At the optB88-vdW level, Al2 Li3 (R-3m) shows a DOS near EF (about ±0.2 eV) of 0.200 states/eV per atom.
According to LDA, Bi2 Cd1 Mg2 (P-3m1) has a DOS near EF (about ±0.2 eV) of 0.312 states/eV per atom, a polycrystalline shear modulus in the Voigt-Reuss-Hill approximation of 7.27 GPa, a Hill-averaged Young's modulus of 20.70 GPa, an elastic stiffness c11 of 56.18 GPa, an elastic stiffness c12 of 48.77 GPa and an elastic stiffness c13 of 32.69 GPa.
At the GGA-PBEsol level, MgAuN (F-43m) shows a DOS near EF (about ±0.2 eV) of 0.277 states/eV per atom and an average electron speed at the Fermi level of 3.128 10⁵ m/s.
At the GGA-PBEsol level, Cu1 In3 Sn1 (Cm) (remark: doubtful: the k-mesh, or the interpolation on it, may be too coarse) shows a DOS near EF (about ±0.2 eV) of 0.380 states/eV per atom.
According to GGA-PBE, VN (P63/mmc) has a DOS near EF (about ±0.2 eV) of 0.387 states/eV per atom and an average electron speed at the Fermi level of 2.725 10⁵ m/s.
According to GGA-PBEsol, Cr1 N2 Nb1 (P4/mmm) has a DOS near EF (about ±0.2 eV) of 0.457 states/eV per atom, an average electron speed at the Fermi level of 5.921 10⁵ m/s, a degree of spin polarisation around EF of 3.39 % and a maximum spin magnetic moment on a single atom of 2.370 Bohr magnetons.
According to LDA, Fe2RuGa (Fm-3m) has a DOS near EF (about ±0.2 eV) of 1.273 states/eV per atom, an average electron speed at the Fermi level of 1.965 10⁵ m/s, a degree of spin polarisation around EF of -19.86 % and a maximum spin magnetic moment on a single atom of 1.920 Bohr magnetons.
According to GGA-PBE, La1 Mn2 Si2 (I4/mmm) (+1.5% strain applied along the [110] axis) (remark: doubtful: the differences between the cells may be largely numerical noise or rounding) has a DOS near EF (about ±0.2 eV) of 0.612 states/eV per atom.
According to optB88-vdW, cadmium monoantimonide (P4/mmm) (keeping the InSb lattice) has a DOS near EF (about ±0.2 eV) of 0.489 states/eV per atom.
According to GGA-PBE, LuNi2 Laves phase (Fd-3m) (+1.6% uniaxial deformation along [001], cell otherwise fixed) has a DOS near EF (about ±0.2 eV) of 0.700 states/eV per atom, an E_strained − E_unstrained of 1.672 meV atom⁻¹ and a uniaxial stress σ (positive in tension) of 2.827 GPa.
At the r²SCAN level, tetragonal Ba-122 (+1.2% isotropic strain within the (001) plane) shows a DOS near EF (about ±0.2 eV) of 0.579 states/eV per atom.
According to GGA-PBE, C2 Ta1 Ti1 (R-3m) (+1.5% isotropic strain within the (0001) plane) has a DOS near EF (about ±0.2 eV) of 0.295 states/eV per atom and an average electron speed at the Fermi level of 6.633 10⁵ m/s.
According to GGA-PBE, Hf1 N4 Ti3 (C2/m) (+4.5% (001) biaxial strain, out-of-plane dimension fixed) has a DOS near EF (about ±0.2 eV) of 0.510 states/eV per atom, an E_strained − E_unstrained of 72.99 meV atom⁻¹ and a ⟨σ∥⟩ (tension positive) of 22.93 GPa.
At the PW91 level, N3 Nb1 Ti1 Zr1 (Imm2) shows a DOS near EF (about ±0.2 eV) of 0.407 states/eV per atom.
At the LAK level, As2 Pd2 Sr1 (I4/mmm) shows a DOS near EF (about ±0.2 eV) of 0.391 states/eV per atom.
At the GGA-PBE level, Cu1 Ni1 O2 (P-4m2) shows a DOS near EF (about ±0.2 eV) of 0.614 states/eV per atom.
According to SCAN, Ag1 Al3 Cu1 (Cm) (+2.4% strain applied along the [100] axis) has a DOS near EF (about ±0.2 eV) of 0.317 states/eV per atom.
At the r²SCAN level, half-Heusler VNiAs (F-43m) shows a DOS near EF (about ±0.2 eV) of 0.718 states/eV per atom, an average electron speed at the Fermi level of 1.474 10⁵ m/s, a degree of spin polarisation around EF of 97.79 % and a maximum spin magnetic moment on a single atom of 1.950 Bohr magnetons.
According to GGA-PBEsol, N3 Nb1 Zr2 (P-3m1) has a DOS near EF (about ±0.2 eV) of 0.375 states/eV per atom, an unscreened plasma energy averaged over polarisation directions of 8.010 eV, a Drude plasma frequency for light polarized in the basal plane of 8.165 eV, an unscreened plasma frequency along c of 7.691 eV, a ρ0λ averaged over transport directions of 7.025 10⁻¹⁶ Ω m² and a basal-plane ρλ of 6.590 10⁻¹⁶ Ω m².
According to LDA, As1 Cu2 Mn2 Sb1 (P4mm) (+1.2% strain applied along the [001] axis) (remark: not the ground state) has a DOS near EF (about ±0.2 eV) of 0.579 states/eV per atom, a degree of spin polarisation around EF of -37.96 % and a maximum spin magnetic moment on a single atom of 3.905 Bohr magnetons.
According to GGA-PBEsol, HfWZr2Si4 (Pm) (on the lattice of HfWTi2Si4) has a DOS near EF (about ±0.2 eV) of 0.464 states/eV per atom.
According to WC, MoZrTi2Si4 (Pmmm) has a DOS near EF (about ±0.2 eV) of 0.515 states/eV per atom.
At the GGA-PBEsol level, Ge2 Ni3 Pt3 Si1 (Pm) (-4.5% (001) biaxial strain, out-of-plane dimension fixed) shows a DOS near EF (about ±0.2 eV) of 0.227 states/eV per atom, an E_strained − E_unstrained of 87.46 meV atom⁻¹ and a ⟨σ∥⟩ (tension positive) of -25.84 GPa.
According to GGA-PBEsol, O2 Ru1 S2 Sr2 (I4/mmm) (-0.75% isotropic strain within the (110) plane) has a DOS near EF (about ±0.2 eV) of 0.544 states/eV per atom, a degree of spin polarisation around EF of -23.34 %, a maximum spin magnetic moment on a single atom of 1.105 Bohr magnetons, an E_strained − E_unstrained of 1.367 meV atom⁻¹ and a ⟨σ∥⟩ (tension positive) of -1.530 GPa.
According to GGA-PBEsol, tetragonal NbRu (-0.5% strain applied along the [110] axis) has a DOS near EF (about ±0.2 eV) of 1.151 states/eV per atom, an average electron speed at the Fermi level of 4.695 10⁵ m/s, an E_strained − E_unstrained of 0.263 meV atom⁻¹ and a uniaxial stress σ (positive in tension) of -0.839 GPa.
According to r²SCAN, S4 Sn1 V1 (P3m1) (keeping the VSnSe4 lattice) has a DOS near EF (about ±0.2 eV) of 0.497 states/eV per atom, a degree of spin polarisation around EF of 97.98 % and a maximum spin magnetic moment on a single atom of 1.340 Bohr magnetons.
According to r2SCAN+rVV10, Hf1 Mo1 N2 (P-3m1) (remark: doubtful) has a DOS near EF (about ±0.2 eV) of 0.266 states/eV per atom.
According to GGA-PBE, Al5 Co1 Ni2 Ru1 (Pmm2) (at 8 gigapascals) has a DOS near EF (about ±0.2 eV) of 0.715 states/eV per atom and a degree of spin polarisation around EF of -17.32 %.
According to r²SCAN, MgGeSn2N4 (I-4) has a DOS near EF (about ±0.2 eV) of 0.102 states/eV per atom.
At the GGA-PBEsol level, Pt3Cu2Hg3 (P4mm) (+1% biaxial strain in the (001) plane, other dimensions held) shows a DOS near EF (about ±0.2 eV) of 0.360 states/eV per atom, an E_strained − E_unstrained of 2.561 meV atom⁻¹ and a ⟨σ∥⟩ (tension positive) of 2.769 GPa.
At the RPBE level, LaY (R-3m) (at 4 GPa) shows a DOS near EF (about ±0.2 eV) of 1.023 states/eV per atom.
According to LDA, ferrous sulfide (P4/nmm) has a DOS near EF (about ±0.2 eV) of 0.534 states/eV per atom and an average electron speed at the Fermi level of 3.123 10⁵ m/s.